Computed values

[HSE06] SrCdBiF (P4/nmm), ε_[110] = -1%, uniaxial: lowest optical-branch frequency at the BZ center (negative for an imaginary mode) = 47.70 cm-1
[HSE06] In3Ga2P3Sb2 (R3m), uniaxial strain ∥ [1-100]: +3%, transverse dimensions constant: calculated VBM–CBM gap = 0.00 eV